- AlIn2Ga3As6 (space group P31m): DFT-PBEsol maximum phonon frequency at Γ (simulation cell) 354.3 1/cm, mixing energy relative to InGaAs2 and AlGaAs2 in the P3m1 structure -4.198 meV per atom
- Al2CoCu, (110) film, thickness of about 10 Å, with substitution of the outermost Al by Sn: DFT-PBE work function Φ 4.06 eV